First-principles data

crystal; case; method; remark; result
bare (100)-oriented silicon surface with asymmetric dimers in a primitive (2×2) pattern; "O atom (bonded to Mo, and to Si of the surface; O-Mo 1.83 Å, O-surface Si 1.74 Å) of intact adsorbed MoO2Cl2, coverage 0.85 × 10¹⁴ cm⁻²"; PBEsol ΔSCF on r2SCAN+rVV10 geometries; "its lab check passed, but had no case like this; at best metastable, as a reacted form is lower; less sure, as electrons probably drifted into a level that the hole pulls down"; core-level O 1s binding energy (from the vacuum level of the adsorbate-free surface, calibrated to one measured line) 536.39 eV
Si vacancy near the Si2N2O/Si(001) interface; 0.9 Å into the Si from interface 2, at a site bonded to 1 N + 1 O + 2 Si; HSE06; "one site in one model; its rebonding leaves an atom further out short of a bond; a broken-symmetry spin state; this method missed its lab check"; effective correlation energy U (charge +1) 0.24 eV